Calculated properties

C on Ga's site with added H near the interface of Al2O3 on GaN(0001) (1.3 Å into the GaN from interface 1, the Ga face, (0001), of GaN against Al2O3) was studied in r²SCAN (remark: one site in one model; not checked against measurements), where its energy gained by moving H from an interstitial site 5.1 Å into GaN to the bound site, E_F at the conduction-band edge of GaN equals 3.59 eV.